r2SCAN+rVV10 run on C6H5AlO6P2 (P21/c) finished: effective mass of holes at 13° to the a-axis = 4.5 m_e, hole effective mass mh* at 13° from the (001) normal = 9.2 m_e, hole mass along the b-axis = 27 m_e
r²SCAN run on La3Cu4Ga4 (Immm) finished: bandwidth of hyperbolic dispersion = 0.00 eV, average interband dielectric loss factor ε″ over the 800–2500 nm band = 40
r²SCAN run on MgZrAu (P-62m) finished: unscreened Drude ħω_p = 3.06 eV, smallest principal value of unscreened ħω_p = 2.11 eV, first (lowest) plasmon energy = 13.24 eV, localized surface plasmon resonance quality factor −ε1/ε2 at 633 nm = 0.45, solar absorptance αs (opaque) = 40 %, daylight transmittance of a 10 nm film = 28 %
r2SCAN+rVV10 run on C26H22N2O10S2 (P-1) finished: stiffness coefficient c45 = 0.6 GPa, stiffness coefficient c46 = -1.6 GPa, stiffness coefficient c56 = 0.6 GPa
r2SCAN+rVV10 run on Rb3Tm2BiS6 (C2/m) finished: average volume per atom = 27 Å3/atom
r2SCAN+rVV10 run on BiAlS2 (P3m1) finished: real relative permittivity (n² − k²) at 633 nm = 8.4, imaginary relative permittivity (2nk) at 633 nm = 4.3
HSE run on MgIn6WO12 (P-1) finished: computed minimum direct energy gap = 0.51 eV
r²SCAN run on Sc3In2Al (P4/mmm) finished: partial DOS of Sc 3d states at EF per eV and Sc atom = 0.79, partial DOS of In 5s states at EF per eV and In atom = 0.019, partial DOS of In 5p states at EF per eV and In atom = 0.19, partial DOS of Al 3p states at EF per eV and Al atom = 0.16
HSE run on Y2S (P-3m1) finished: computed band-gap energy = 0.0 eV
r2SCAN shifted to the HSE06 gap run on ScTaO4 (C2/c) finished: refractive index extrapolated to infinite wavelength = 2.13, high-frequency dielectric constant ε∞ = 4.56, real part of the complex refractive index at 589 nm = 2.18, double refraction at long wavelengths = 0.123, double refraction for 589 nm light = 0.132, Vd = 38
r2SCAN+rVV10 run on SiP (C2/m) finished: electron effective mass along a direction 17° from the reciprocal axis c* = 0.33 m_e, conduction-band effective mass along b = 0.44 m_e, effective mass mn* for electrons 17° away from the a axis = 1.5 m_e
r2SCAN+U shifted to the HSE06 gap run on RbPbMoF6 (Imma) finished: refractive index along the a axis at 589 nm = 1.63, index of refraction for b-polarized light (589 nm) = 1.67, n (E ∥ c, λ = 589 nm) = 1.66